Simulation summary

Task: estimate the DFT (r2SCAN) result for K3LaTe2O9 (space group P63/mmc).
Answer: electrons per atom (filled shells, K 3p) 6.0, band centre from the valence band top (filled shells, K 3p) -11.74 eV, electrons per atom (filled shells, La 5d) 1.2, band centre from the valence band top (filled shells, La 5d) -2.74 eV, electrons per atom (filled shells, La 4f) 0.2 and band centre from the valence band top (filled shells, La 4f) -1.79 eV

Q: What does DFT (r2SCAN) give for Li7Cu6O12 (space group P-1)?
A: The electrons per atom (filled shells, Cu 3d) is 9.0, the band centre from the Fermi level (filled shells, Cu 3d) is -3.81 eV, the electrons per atom (filled shells, O 2p) is 5.1 and the band centre from the Fermi level (filled shells, O 2p) is -3.80 eV.

Task: estimate the r²SCAN+U result for CaFe2O2(AsO4)2 (space group C2/m).
Answer: electrons per atom (filled shells, Fe 3d) 5.6, band centre from the valence band top (filled shells, Fe 3d) -5.70 eV, electrons per atom (filled shells, As 4s) 0.5, band centre from the valence band top (filled shells, As 4s) -8.72 eV, electrons per atom (filled shells, As 4p) 1.2 and band centre from the valence band top (filled shells, As 4p) -4.87 eV

Q: What does DFT (r2SCAN) give for BaLaAl4 (space group F-43m)?
A: The electrons per atom (filled shells, Ba 5p) is 5.8, the band centre from the Fermi level (filled shells, Ba 5p) is -13.54 eV, the electrons per atom (filled shells, La 5d) is 2.5, the band centre from the Fermi level (filled shells, La 5d) is -2.05 eV, the electrons per atom (filled shells, La 4f) is 0.2 and the band centre from the Fermi level (filled shells, La 4f) is -1.27 eV.

Task: estimate the DFT (r2SCAN) result for Ba2RhZn3Sn4 (space group P-4m2).
Answer: electrons per atom (filled shells, Ba 5p) 6.0, band centre from the Fermi level (filled shells, Ba 5p) -13.71 eV, electrons per atom (filled shells, Rh 4d) 8.6, band centre from the Fermi level (filled shells, Rh 4d) -1.89 eV, electrons per atom (filled shells, Zn 3d) 10 and band centre from the Fermi level (filled shells, Zn 3d) -7.63 eV

Q: What does r²SCAN+rVV10 give for FrCeAuTe3 (space group Cmcm)?
A: The electrons per atom (filled shells, Ce 5d) is 2.3, the electrons per atom (filled shells, Ce 4f) is 1.1, the band centre from the valence band top (filled shells, Ce 4f) is -0.71 eV, the electrons per atom (filled shells, Au 5d) is 9.7, the band centre from the valence band top (filled shells, Au 5d) is -3.90 eV and the electrons per atom (filled shells, Te 5s) is 1.7.

Task: estimate the r²SCAN+rVV10 result for RbAgScBr5 (space group C2/c).
Answer: electrons per atom (filled shells, Rb 4p) 6.0, band centre from the valence band top (filled shells, Rb 4p) -9.68 eV, electrons per atom (filled shells, Ag 4d) 9.9, band centre from the valence band top (filled shells, Ag 4d) -2.06 eV, electrons per atom (filled shells, Sc 3d) 1.5 and electrons per atom (filled shells, Br 4p) 5.5

Q: What does DFT (r2SCAN) give for Ba2PdAl4Si3 (space group P-4m2)?
A: The electrons per atom (filled shells, Ba 5p) is 5.9, the band centre from the Fermi level (filled shells, Ba 5p) is -13.67 eV, the electrons per atom (filled shells, Pd 4d) is 9.4, the band centre from the Fermi level (filled shells, Pd 4d) is -3.40 eV, the electrons per atom (filled shells, Al 3p) is 2.2 and the band centre from the Fermi level (filled shells, Al 3p) is -3.98 eV.

Task: estimate the DFT (r2SCAN) result for Ti2NiZn2 (space group P4/nmm).
Answer: electrons per atom (filled shells, Ti 3d) 3.1, band centre from the Fermi level (filled shells, Ti 3d) -1.54 eV, electrons per atom (filled shells, Ni 3d) 8.9, band centre from the Fermi level (filled shells, Ni 3d) -2.17 eV, electrons per atom (filled shells, Zn 3d) 9.9 and band centre from the Fermi level (filled shells, Zn 3d) -7.48 eV

Task: estimate the DFT (r2SCAN) result for AcBi2O4At (space group P4/mmm).
Answer: electrons per atom (filled shells, Bi 6s) 1.7, band centre from the valence band top (filled shells, Bi 6s) -9.20 eV, electrons per atom (filled shells, Bi 6p) 1.5, band centre from the valence band top (filled shells, Bi 6p) -3.88 eV, electrons per atom (filled shells, Ac 6d) 1.0 and band centre from the valence band top (filled shells, Ac 6d) -3.32 eV

Q: What does DFT (r2SCAN) give for Ca2Ga2SiO6(OH)2 (space group I-42m)?
A: The electrons per atom (filled shells, Ga 4s) is 0.5, the band centre from the valence band top (filled shells, Ga 4s) is -5.71 eV, the electrons per atom (filled shells, Ga 4p) is 0.8, the band centre from the valence band top (filled shells, Ga 4p) is -3.30 eV, the electrons per atom (filled shells, H 1s) is 0.3 and the band centre from the valence band top (filled shells, H 1s) is -4.25 eV.

Q: What does DFT (r2SCAN) give for Co2TiGa (space group P4/mmm)?
A: The electrons per atom (filled shells, Co 3d) is 7.9, the band centre from the Fermi level (filled shells, Co 3d) is -2.20 eV, the electrons per atom (filled shells, Ti 3d) is 2.9, the band centre from the Fermi level (filled shells, Ti 3d) is -2.60 eV, the electrons per atom (filled shells, Ga 4s) is 1.2 and the band centre from the Fermi level (filled shells, Ga 4s) is -7.65 eV.

Task: estimate the DFT (r2SCAN) result for Sr2Au4Zn3Ge (space group P-4m2).
Answer: electrons per atom (filled shells, Au 5d) 9.8, band centre from the Fermi level (filled shells, Au 5d) -4.93 eV, electrons per atom (filled shells, Zn 3d) 10, band centre from the Fermi level (filled shells, Zn 3d) -7.59 eV, electrons per atom (filled shells, Ge 4s) 1.7 and band centre from the Fermi level (filled shells, Ge 4s) -8.55 eV

Q: What does DFT (r2SCAN) give for Sr3In2Sn4 (space group C2/m)?
A: The electrons per atom (filled shells, In 5s) is 1.2, the band centre from the Fermi level (filled shells, In 5s) is -5.96 eV, the electrons per atom (filled shells, In 5p) is 2.1, the band centre from the Fermi level (filled shells, In 5p) is -3.46 eV, the electrons per atom (filled shells, Sn 5s) is 1.5 and the band centre from the Fermi level (filled shells, Sn 5s) is -7.40 eV.

Task: estimate the DFT (r2SCAN) result for Sr2AgAu2 (space group Immm).
Answer: electrons per atom (filled shells, Ag 4d) 9.9, band centre from the Fermi level (filled shells, Ag 4d) -4.71 eV, electrons per atom (filled shells, Au 5d) 9.8 and band centre from the Fermi level (filled shells, Au 5d) -4.61 eV

Task: estimate the DFT (r2SCAN) result for Ti3Cu4In (space group P4/mmm).
Answer: electrons per atom (filled shells, In 5p) 3.0 and band centre from the Fermi level (filled shells, In 5p) -3.45 eV